Computed values

Formula & Symmetry & Theory & Volume [Å³ per atom] \\
\hline
CrOF2 & I41/amd & r²SCAN+U & 15.3 \\
LuPtGe & P-6m2 & DFT (r2SCAN) & 18.7 \\